Calculated properties

formula  method  remark  enthalpy of reaction at 298 K [kJ/mol]
metathesis reaction WH(O)2Cl + BH3 → WH2(O)2 + BH2Cl in the gas phase  PW6B95-D3(BJ)//ωB97X-D3(BJ)  not checked against measurements  53.0